Calculated properties

Q: What does optB86b-vdW on r²SCAN geometries give for vacancy-assisted K migration in rhodium aluminide in No. 221 (Al-site substitutional–vacancy pair, vacancy also on the Al site) (remark: not checked against measurements)?
A: The solute–vacancy binding energy (positive = attractive) is -0.07 eV.

Q: What does optB86b-vdW on r²SCAN geometries give for vacancy-assisted Y migration in tantalum monocarbide in No. 225 (Ta-site substitutional–vacancy pair, vacancy also on the Ta site) (remark: not checked against measurements)?
A: The solute–vacancy binding energy (positive = attractive) is -0.06 eV.

Q: What does PBEsol on r²SCAN geometries give for vacancy-assisted Os migration in ruthenium aluminide in No. 221 (Ru-site substitutional–vacancy pair, vacancy also on the Ru site) (remark: not checked against measurements)?
A: The solute–vacancy binding energy (positive = attractive) is 0.00 eV.

Task: estimate the DFT-r2SCAN result for vacancy-assisted Sb migration in OsAl in No. 221 (Al-site substitutional–vacancy pair, vacancy also on the Al site) (remark: not checked against measurements; in the lowest pair an atom of Os has filled the Al vacancy and left its own site empty).
Answer: solute–vacancy binding energy (positive = attractive) 0.44 eV

Q: What does DFT-r2SCAN give for vacancy-assisted Sb migration in Ti2CN in No. 141 (ordered-alloy cell, substitutional defect at Ti as a complex with a Ti monovacancy) (remark: not checked against measurements)?
A: The solute–vacancy binding energy (positive = attractive) is 0.46 eV.

Task: estimate the optB86b-vdW on r²SCAN geometries result for vacancy-assisted Be migration in vanadium mononitride in No. 187 (N-site substitutional–vacancy pair, vacancy also on the N site) (remark: not checked against measurements; a structure wasn't relaxed in its final electronic state).
Answer: solute–vacancy binding energy (positive = attractive) 1.07 eV

Q: What does DFT-r2SCAN give for vacancy-assisted La migration in zirconium disilicide in No. 63 (on Si's site, paired with a Si vacancy, axes c < a < b) (remark: not checked against measurements)?
A: The solute–vacancy binding energy (positive = attractive) is 2.58 eV.

Task: estimate the optB86b-vdW on r²SCAN geometries result for vacancy-assisted Zr migration in niobium disilicide in No. 180 (Nb-site substitutional–vacancy pair, vacancy also on the Nb site) (remark: not checked against measurements).
Answer: solute–vacancy binding energy (positive = attractive) 0.12 eV

Q: What does PBEsol on r²SCAN geometries give for vacancy-assisted La migration in nickel monosilicide in No. 62 (Si-site species + V_Si pair, cell setting with b < a < c) (remark: not checked against measurements; may not be converged with the cell's size; the host rearranges differently round the pair and the lone vacancy)?
A: The solute–vacancy binding energy (positive = attractive) is 2.05 eV.

Q: What does PBEsol on r²SCAN geometries give for vacancy-assisted Ir migration in molybdenum phosphide in No. 187 (Mo-site substitutional–vacancy pair, vacancy also on the Mo site) (remark: not checked against measurements; a structure wasn't relaxed in its final electronic state)?
A: The solute–vacancy binding energy (positive = attractive) is 0.31 eV.

Task: estimate the PBEsol on r²SCAN geometries result for Mg migration by the vacancy mechanism in Ta2AlC in P63/mmc (on Al's site, paired with a vacancy of Al) (remark: not checked against measurements).
Answer: solute–vacancy binding energy (positive = attractive) -0.05 eV

Q: What does PBEsol on r²SCAN geometries give for vacancy-assisted Re migration in nickel monoaluminide in No. 221 (Ni-site substitutional–vacancy pair, vacancy also on the Ni site) (remark: not checked against measurements)?
A: The solute–vacancy binding energy (positive = attractive) is 0.07 eV.

Task: estimate the DFT-r2SCAN result for vacancy-assisted Cu migration in titanium monosilicide in No. 62 (on the Ti site, paired with a V_Ti, axes b < c < a) (remark: not checked against measurements).
Answer: solute–vacancy binding energy (positive = attractive) 0.30 eV

Q: What does DFT-r2SCAN give for vacancy-assisted Os migration in scandium trialuminide in No. 221 (Al-site substitutional–vacancy pair, vacancy also on the Al site) (remark: not checked against measurements)?
A: The solute–vacancy binding energy (positive = attractive) is 0.04 eV.

Q: What does optB86b-vdW on r²SCAN geometries give for vacancy-assisted Cd migration in titanium disilicide in No. 63 (replacing silicon, paired with a silicon vacancy, with a < c < b) (remark: not checked against measurements)?
A: The solute–vacancy binding energy (positive = attractive) is 0.00 eV.

Q: What does optB86b-vdW on r²SCAN geometries give for vacancy-assisted Fe migration in TiAlN2 in No. 141 (ordered-alloy cell, substitutional defect at N as a complex with a N monovacancy) (remark: not checked against measurements)?
A: The solute–vacancy binding energy (positive = attractive) is 1.00 eV.